Calculated properties

## dried a-SiO₂ slab with a free OH coverage of 1.4 nm⁻² and strained Si exposed at the surface, surface O atom (bonded to Si, and to Si of the adsorbate; 0.9 Å below the adsorbate-free surface's top heavy atom) beside reacted SiH2(NEt2)2 (split into C4H12NSi (on O) and C4H10N (on Si)), coverage 0.69 per nm²
r2SCAN+rVV10 results
remark: one small patch, and a learned potential made the glass; the surface is metastable, as it has a lower form; other products may be lower
bond length O-Si: 1.61 Å
bond length O-Si (to the adsorbate): 1.62 Å

## Si–O bond-breaking reaction in the etching of SiO₂ by aqueous HF₂⁻ with NH₄⁺, modeled by the Si(OSiH₃)₃-OH cluster, 3 further explicit waters, etchant at 1 mol/L, its parts already together, associative path
B3LYP-D4/C-PCM results
remark: this method missed its lab check
Gibbs energy rise at 25 °C (between the two points that set ωB97M-V's barrier): 58.4 kJ/mol

## HCl adsorbed on single-layer MoS₂ without a substrate, coverage 0.72 per nm², intact
ωB97M-V//r2SCAN+rVV10 results
remark: not checked against measurements
adsorption energy (negative if bound): -0.16 eV

## gaseous ZnEt2(py), name: diethyl(pyridine)zinc
ωB97M-V without VV10//ωB97X-D3(BJ) results
remark: not checked against measurements
mean static electronic polarizability: 21.1 Å³

## clean TiN(100), tetrakis(dimethylamido)molybdenum adsorbed on a full inhibitor layer of acetic acid (bound by AcOH → C2H3O2* + ½ H2; 5.6 per nm²), less one molecule per cell,, 1.78 nm² cell
r2SCAN+rVV10 results
remark: not checked against measurements; its electronic state is in doubt
molecular adsorption energy (negative if bound): -1.06 eV

## layered hexagonal AlN alloyed with Mg and Ti (8.33% and 8.33% of the cation sublattice, respectively), flat layers imposed, clamped to the wurtzite phase's (0001) plane at -3% biaxial strain, one quasi-random Al40Mg4Ti4N48 cell
HSE06 on r2SCAN+rVV10 geometries results
remark: this method missed its lab check
theoretical band gap (counting any defect levels): 2.39 eV

## c-In₂O₃, nitrogen interstitial defect, charge +1, spin 1, about C1 symmetry, nucleus: In with 5 O at 2.07 to 2.22 Å and 1 N at 2.42 Å, 2.42 Å from the atom with the most spin
PBEsol on HSE06 geometries results
remark: the isotropic part lacks core polarization
isotropic ¹¹⁵In hyperfine coupling a: 75.0 MHz
axial ¹¹⁵In hyperfine coupling b (A∥ = a + 2b): 8.49 MHz

## Ga-Zn-O in the amorphous phase (Ga:Zn at. ratio 1:1), Ga atom (neighbours O at 1.85, 1.86 and 1.87 Å; H at 1.70 Å; nearest metal Ga at 3.06 Å; 1.7 Å from the defect) at an O vacancy holding one H (charge 0; as H on metal; the missing O was bonded to 2 Ga and 1 Zn; nearest metals Ga at 1.8 Å, Ga at 2.0 Å, Zn at 2.4 Å, Ga at 3.6 Å and Ga at 3.7 Å)
DFT-r2SCAN results
remark: a learned potential made the glass; this form is never the stable one in HSE06
net s spin on the atom (in its PAW sphere): 0.020 electrons
net p spin on the atom (in its PAW sphere): 0.027 electrons
net d spin on the atom (in its PAW sphere): 0.004 electrons

## amorphous Si₃N₄ with 4.3 NH₂ and 4.3 NH per 100 Å² of surface, reaction [C5H7O2]* + Mo(CO)6 → [C5H7O2]Mo(CO)5* + CO at a full inhibitor layer of acetylacetone (enol) (bound by Hacac + NH2* → C5H7O2* + NH3; 3.4 per nm²), 1.16 nm² cell, gas at 10 Pa
transition-state theory on optB88-vdW//r2SCAN+rVV10 results
remark: not checked against measurements; its edge-sharing tetrahedra may be unusually reactive; one patch of a glass that a learned potential made; the slab has a lower form; with estimated vibrations
log10 of the net rate per site in s⁻¹, ignoring competing reactions (150 °C): -5.9
log10 of the net rate per site in s⁻¹, ignoring competing reactions (250 °C): -4.7
log10 of the net rate per site in s⁻¹, ignoring competing reactions (350 °C): -3.8

## Ni-doped Σ5 (310)[001] symmetric tilt grain boundary in fcc Rh, substituting for Rh, 1.09 solute atoms per nm²
PBEsol + Landauer transport results
remark: the same calculation in r2SCAN missed its lab check on pure metals' clean boundaries; what a magnetic solute adds depends strongly on the functional; the functionals differ on the solute's moment; may not be converged; its magnetic state is unsure
specific resistance added to the clean boundary's: -0.008 fΩ m²
specific resistance: 0.535 fΩ m²
mean electron reflection probability: 55.7 %
Landauer conductance per area: 1.041 ×10¹⁵ S/m²

## 4H-SiC in P63mc, interstitial B, net spin 0 μB at charge +1 and 1 μB at charge 0, in a metastable form at charge +1
DD-r2SCAN results
remark: one charge is never the lowest (negative U); such barriers missed their lab check, and real ones can be far lower
classical capture barrier from the configuration-coordinate curves (electron capture at charge +1): 0.94 eV
Marcus capture barrier (electron capture at charge +1): 0.39 eV
classical capture barrier from the configuration-coordinate curves (hole capture at charge 0): 1.12 eV
Marcus capture barrier (hole capture at charge 0): 1.36 eV

## the gas-phase reaction SbH2(NHMe) → SbH2 + NHMe
ωB97M-V//PBE0-D3(BJ) results
remark: not checked against measurements
bond dissociation enthalpy at 298 K: 226.4 kJ/mol
Gibbs energy of reaction at 298 K and 1 bar: 178 kJ/mol
Gibbs energy of reaction at 500 K and 1 bar: 145 kJ/mol
Gibbs energy of reaction at 700 K and 1 bar: 113 kJ/mol

## Ge4Se3S in P-1, B on S's site, an ordered alloy
r2SCAN+rVV10 results
distance from the B atom to its nearest neighbour, Ge (charge +1): 2.03 Å
displacement of the B atom from the lattice site (charge +1): 1.16 Å
distance from the B atom to its nearest neighbour, Ge (charge -1): 2.12 Å
displacement of the B atom from the lattice site (charge -1): 0.22 Å
distance from the B atom to its nearest neighbour, Ge (charge -2): 2.12 Å
displacement of the B atom from the lattice site (charge -2): 0.20 Å

## bare Cu(111), reaction Hf(NMe2)4 → Hf(NMe2)3* + NMe2* (Hf(NMe2)4 = tetrakis(dimethylamido)hafnium) at a full inhibitor layer of benzotriazole (bound by benzotriazole → C6H4N3* + ½ H2; 4.7 per nm²), less one molecule per cell,, 1.48 nm² cell, gas at 10 Pa
transition-state theory on rev-vdW-DF2//r2SCAN+rVV10 results
remark: not checked against measurements; from a constrained structure, not a true saddle; the final products' energy is unknown; the inhibitors move aside, over an unknown barrier; with estimated vibrations
log10 of the net rate per site in s⁻¹, ignoring competing reactions (150 °C): -36.3
log10 of the net rate per site in s⁻¹, ignoring competing reactions (250 °C): -30.4
log10 of the net rate per site in s⁻¹, ignoring competing reactions (350 °C): -26.4

## the gas-phase ion-pair formation e⁻ + SiFClI → SiClI⁺ + F⁻ + e⁻
r2SCAN-D4//ωB97X-D3(BJ) results
remark: not checked against measurements
thermochemical threshold energy at 0 K: 10.47 eV

## monoclinic ZrO2 in P21/c, Os on Zr's site, net spin 1 μB at charge -1 and 0 μB at charge -2
HISS results
remark: the carrier changes its orbital on the way; such barriers missed their lab check, and real ones can be far lower
classical capture barrier from the configuration-coordinate curves (electron capture at charge -1): 0.00 eV
Marcus capture barrier (electron capture at charge -1): 0.01 eV

## CaF2-type CoSi₂, vacancy-assisted diffusion of substitutional copper on cobalt sites, path: the lowest for long-range travel
DFT-r2SCAN results
remark: not checked against measurements
migration barrier: 2.63 eV

## elementary step SiH₃SiH₂SiH₂* → SiH₃SiH₂* + SiH₂* on Si-terminated IrSi(011) (b < a < c setting)
harmonic transition-state theory on optB88-vdW//rev-vdW-DF2 results
remark: the same calculation in rev-vdW-DF2 missed its lab check on barriers; an adsorbate has partly split; a lower path, on which other bonds change too, may exist
log10 of the forward rate constant in s⁻¹ (200 °C): 6.5
log10 of the forward rate constant in s⁻¹ (300 °C): 7.7
log10 of the forward rate constant in s⁻¹ (400 °C): 8.6
log10 of the backward rate constant in s⁻¹ (300 °C, per site at unit coverages): -0.7

## the reaction Al(C2H5)Br* → Al(C2H5)* + Br* on Al-terminated Al3Ti(110)
r2SCAN+rVV10//rev-vdW-DF2 results
remark: this method puts whole depositions too far uphill
reaction energy (each species adsorbed separately): 0.21 eV

## CCN* → C2* + N* on the Si-terminated NiSi₂(111) surface
harmonic transition-state theory on RPBE//rev-vdW-DF2 results
remark: the surface itself rearranges; a much lower path may exist
log10 of the forward rate constant in s⁻¹ (200 °C): -10.5
log10 of the forward rate constant in s⁻¹ (300 °C): -6.4
log10 of the forward rate constant in s⁻¹ (400 °C): -3.5
log10 of the backward rate constant in s⁻¹ (300 °C, per site at unit coverages): 5.6

## low-density a-InGaZnO₄ model with ρ = 5.53 g·cm⁻³, O atom (bonded to 2 Ga and 1 Zn; 2.50 Å from the defect) at interstitial H (charge -1; as H on metal; nearest metals Ga at 1.5 Å, Ga at 2.5 Å, Ga at 2.6 Å, Zn at 3.2 Å and Ga at 3.4 Å)
DFT-r2SCAN results
remark: not checked against measurements; a learned potential made the glass; usually not the lowest form at this charge; includes a lasting rearrangement of the glass; without the cell's charged background, about 0.2 eV higher per unit of positive charge; with the core hole its sign may differ
initial-state O 1s binding-energy shift (relative to its element's mean in the defect-free film): -0.20 eV
initial-state O 1s binding-energy shift (relative to the same atom without the defect): -0.54 eV

## HfO₂ on GaAs(001) with Ga termination, Ga atom (bonded to 4 As at 2.44 to 2.48 Å; 6.2 Å into the GaAs from the interface) in a stack
HSE06 ΔSCF results
remark: atoms' shifts narrowly missed their lab check; one small model of the interface
core-level Ga 2p binding-energy shift (relative to the mean line inside the GaAs): 0.01 eV

## gaseous AlI
PBE0-D3(BJ) results
dipole moment: 1.83 D
HOMO energy: -6.76 eV
theoretical HOMO-LUMO gap: 4.81 eV
zero-point energy: 1.9 kJ/mol
standard entropy at 298 K: 248 J/(mol K)
harmonic wavenumber of the strongest infrared band: 311 cm-1

## hafnon (HfSiO₄), phosphorus-on-silicon substitution, net spin 1 μB at charge -4 and 0 μB at charge -5
DFT-HSE06 results
remark: it has rearranged away from the named sites; one charge is never the lowest (negative U); an unsure charge correction; such values missed their lab check
relaxation energy (charge -4, from the geometry of charge -5): 1.92 eV
relaxation energy (charge -5, from the geometry of charge -4): 1.78 eV